Computed values

Ca2MgGeN (P4/mmm) by r²SCAN+SOC → mean atomic volume 19.7 Å^3/atom